formula & system & method & remark & core-level Zn 2p3/2 binding energy (from the vacuum level of the adsorbate-free surface, calibrated to one measured line) [eV] \\
\hline
hydroxyl-covered wurtzite-type ZnO(0001) bearing 5.6 bridge-bonded OH groups per square nanometer & surface Zn atom (bonded to 3 O, and to O of the adsorbate; 1.4 Å below the adsorbate-free surface's top heavy atom) beside the adsorbed product of the step OH* + MeOH → OMe* + H2O, surface coverage 0.92 nm⁻² & r²SCAN ΔSCF on r²SCAN+rVV10 geometries & the slab has an unscreened polarization field; the slab's own field lowers the top's lines by roughly 0.2 eV against the substrate's; its calibration, in a metal, may not carry over; the product may have lower forms & 1024.33 \\